Simulation summary

With a learned potential, on a structure that the potential relaxed and DFT didn't, we obtain for tetragonal NaZr$_{2}$Mo$_{2}$Ge$_{2}$O (P4/nmm, no. 129) a volume of the MLFF-optimized structure without DFT optimization of 17.11 Å^3/atom, an energy of formation ΔE$_{f}$ from a machine-learned interatomic potential at the geometry optimized with that potential rather than DFT of -0.971 eV per atom and a machine-learned force field energy above the hull of competing phases (MLFF-optimised geometry, not optimised by DFT) of 166 meV per atom.
With r2SCAN, we obtain for ZnSc5GaAl4O16 (P21/m) a net magnetic moment μ of 0.00 μB/atom.
Calculations on trigonal BaAg$_{2}$SiSe$_{4}$ (P3$_{1}$21, no. 152) with r2SCAN+rVV10 yield a net magnetic moment μ of 0.00 μB/atom.
With LAK, we obtain for Mg4Cd4Se3S5 (P-4m2) a ΔH$_{f}$ of -1.25 eV per atom.
With r2SCAN, we obtain for monoclinic SrSnAs$_{2}$ (P2$_{1}$/c, no. 14) a V/N of 30.9 Å^3/atom.
Calculations on orthorhombic Gd$_{7}$TiV$_{7}$SiO$_{32}$ (Fmm2, no. 42) with HSE06 (remark: the magnetic order is undecided) yield a maximum local magnetic moment of 6.90 μ_B, a J$_{s}$ of 0.13 T and a lowest energy among non-FM spin configurations, referenced to FM of -1 meV per magnetic atom.
Calculations on tetragonal lithium manganese(III) oxide with r2SCANh yield a net magnetic moment μ of 0.00 μB/atom.
With HSEsol, we obtain for orthorhombic In$_{16}$SnSe$_{7}$S$_{16}$ (Cmm2, no. 35) a computed electronic band gap of 1.86 eV.